1L-MoSSe (Se side down) in contact with graphite by r2SCAN+rVV10 => unrelaxed work of separation 0.336 J/m², spacing 3.49 Å, work function of the contact 4.283 eV, change of vacuum level on adding the sheet 0.991 eV
AlInP2 (P-4m2) by r2SCAN meta-GGA (remark: a coarse k-mesh leaves it low) => electronic permittivity 8.2
hexagonal MoN(10-11)/β-Mg2Si(111) junction by r2SCAN+rVV10 (remark: this method failed a lab check: work of separation) => work of separation 1.69 J/m²
cubic Laves phase YPt2(111)/InSe(0001) (P63/mmc) junction by r2SCAN+rVV10 (remark: this method failed a lab check: work of separation) => work of separation 1.48 J/m²
P4/nmm CuMnAs(001) on I4/mmm BaO2(001) by r2SCAN+rVV10 with HSE06 band edges (remark: this method failed a lab check: a barrier's change between two metals on one substrate) => electron barrier 3.12 eV, hole barrier 0.74 eV
Al0.6Be0.4O1.3 gate dielectric on 4H-SiC by r2SCAN meta-GGA (remark: a learned potential made the glass) => insulator density 2.639 g/cm³, insulator's optical permittivity 2.576
RuAl(110) coating on PdSi(011) (MnP type) by r2SCAN+rVV10 (remark: this method failed its lab check) => work of separation 3.10 J/m², work of adhesion (at most twice the metal's surface energy) 3.10 J/m², contact angle 82 degrees
2L black P by r2SCAN+rVV10 (remark: this method failed a lab check: normal stiffness) => normal stiffness 81.5 GPa/nm